DFT results

- hexagonal close-packed yttrium: PBE D(E) averaged from about 0.2 eV below to about 0.2 eV above EF 1.996 states/eV per atom, mean Fermi velocity ⟨vF⟩ 2.557 10⁵ m/s
- Nd6Ni13Al4 [Im-3m]: PBE formation energy -0.44 eV atom⁻¹
- Hf2Zr2N3 [R3m], (0001)-plane biaxial strain: +1.6%, cell clamped out of plane: PET-OMat-S (machine-learned potential) strain energy 10.23 meV/atom, half-trace of the in-plane stress tensor (compression negative) 7.223 GPa
- LiLaPbP2 [Pmmm]: PBEsol cell volume per atom 21.3 Å^3/atom